First-principles data

According to PET-OMat-S (machine-learned potential), Sc2TiMnAu8 (I4/mmm) has a G_VRH of 45.55 GPa, a Hill Young's modulus EH of 122.0 GPa, a C11 of 217.9 GPa, a C12 of 51.58 GPa, a C13 of 94.40 GPa and a C33 of 229.9 GPa. At the PET-OMat-S (machine-learned potential) level, Rh3Ga2Al (P4/mmm) shows a G_VRH of 66.35 GPa, a Hill Young's modulus EH of 177.2 GPa, a C11 of 246.9 GPa, a C12 of 145.7 GPa, a C13 of 146.5 GPa and a C33 of 244.5 GPa. According to PBEsol, rhodium trifluoride (R-3c) has a G_VRH of 37.94 GPa, a Hill Young's modulus EH of 95.10 GPa, a C11 of 102.7 GPa, a C12 of 23.75 GPa, a C13 of 55.81 GPa and a C33 of 118.2 GPa. At the PET-OMat-S (machine-learned potential) level, Ta2ZrSi6 (C222) shows a G_VRH of 116.5 GPa, a Hill Young's modulus EH of 281.8 GPa, a ν_VRH of 0.209, a longitudinal sound speed in the polycrystalline material of 6.502 km s⁻¹, a polycrystalline shear wave velocity of 3.944 km s⁻¹ and an elastic Debye temperature θD of 522.5 K. At the PBEsol level, Sb2O2S (Pnnm) shows a G_VRH of 36.82 GPa, a Hill Young's modulus EH of 90.86 GPa, a highest zone-center phonon frequency of the computed cell of 576.2 cm⁻¹, a ν_VRH of 0.234, a longitudinal sound speed in the polycrystalline material of 4.117 km s⁻¹ and a polycrystalline shear wave velocity of 2.427 km s⁻¹. At the PBEsol level, stannite Ag2CdGeSe4 shows a G_VRH of 14.88 GPa, a Hill Young's modulus EH of 41.03 GPa, a C11 of 67.77 GPa, a C12 of 50.50 GPa, a C13 of 50.47 GPa and a C33 of 69.38 GPa. According to SevenNet-l3i5 (machine-learned potential), ScPdCuGe2 (I-4m2) has a G_VRH of 13.98 GPa, a Hill Young's modulus EH of 40.25 GPa, a C11 of 110.5 GPa, a C12 of 108.7 GPa, a C13 of 99.59 GPa and a C33 of 185.3 GPa. According to PET-OMat-S (machine-learned potential), CoNi2Pd (R-3m) has a G_VRH of 83.98 GPa, a Hill Young's modulus EH of 219.2 GPa, a C11 of 328.7 GPa, a C12 of 132.3 GPa, a C13 of 105.5 GPa and a C33 of 343.3 GPa. According to MACE-MPA-0 (machine-learned potential), NaScPb2O6 (R3) has a G_VRH of 47.77 GPa, a Hill Young's modulus EH of 122.8 GPa, a C11 of 171.3 GPa, a C12 of 77.81 GPa, a C13 of 55.26 GPa and a C33 of 144.1 GPa. According to GFN1-xTB (tight binding), Sn4Ge7Pb (P3m1) has a G_VRH of 17.42 GPa, a Hill Young's modulus EH of 47.49 GPa, a C11 of 76.61 GPa, a C12 of 49.63 GPa, a C13 of 41.95 GPa and a C33 of 103.5 GPa. At the PBEsol level, Ga2Al4N3P3 (Cm) shows a G_VRH of 64.27 GPa, a Hill Young's modulus EH of 164.2 GPa, a ν_VRH of 0.277, a HV (empirical estimate) of 9.705 GPa, a longitudinal sound speed in the polycrystalline material of 7.688 km s⁻¹ and a polycrystalline shear wave velocity of 4.270 km s⁻¹. At the r²SCAN level, lanthanum dititanate (C2/m) shows a G_VRH of 26.26 GPa, a Hill Young's modulus EH of 71.96 GPa, a ν_VRH of 0.370, a longitudinal sound speed in the polycrystalline material of 5.358 km s⁻¹ and a polycrystalline shear wave velocity of 2.432 km s⁻¹.